Calculated properties

Within DFT-LDA, a (110)-oriented surface of PtFeMnTi (space group F-43m, No. 216) (8.5 Å thick) is found to have a work function of 4.89 eV.

Within r2SCAN+D3(BJ), a neutral Sr vacancy defect (site 3 of 3) in Ga3Sr3N5 (space group P-1, No. 2) (pure-element reservoirs, 44-atom supercell) is found to have a defect formation energy of 5.36 eV.

An In-on-Mg substitution in MgCa2Ba (space group P4/mmm, No. 123) (1 of 8 replaced) was studied in PET-MAD-S 1.6 (machine-learned potential), where its substitution energy equals -1.08 eV.

A (110) film of La3Zn2Al (about 13 Å thick, with In for the outermost Al) was studied in GGA-PBEsol, where its density of states within about 0.2 eV of the Fermi level equals 0.871 states/eV per atom.

Within HISS+SOC, a (100)-oriented surface of W3Ta (space group Immm, No. 71) (9.5 Å thick) is found to have a calculated band gap of 0.00 eV.

Within HISS, a Br-on-O substitution (5-fold site) in VLaO3 (space group Pnma, No. 62) (1 of 24 replaced) (remark: not the ground state) is found to have a net spin moment of the cell of 17 μB and a largest spin moment on one atom of 2.153 μB.

Within GGA-PBEsol, In4Ag3Ba (space group P4/mmm, No. 123) is found to have a density of states within about 0.4 eV of the Fermi level of 0.430 states/eV per atom.

Within HSE12, a (010)-oriented surface of Ir2YB2 (space group Fddd, No. 70) (4.6 Å thick) is found to have a calculated band gap of 0.00 eV.

Within GGA-PBEsol, a neutral S interstitial in CuSbSnS4 (space group Imma, No. 74) (pure-element reservoirs, 28-atom supercell) is found to have a defect formation energy of 1.00 eV.

Li substituting for Ag in WPt6Ag (space group P4/mmm) (1 in 4) was studied in GGA-PBEsol, where its substitution energy equals -1.43 eV.

A (001)-oriented surface of HfCdF6 (space group Fm-3m, No. 225) (8.4 Å thick) was studied in PET-OMAD-S+D3(BJ) (machine-learned potential), where its surface energy equals 0.30 J/m².

Within GGA-PBEsol, BiAuAs (space group P2_13, No. 198) (remark: without LO-TO splitting) is found to have a top optical phonon of 182 cm⁻¹.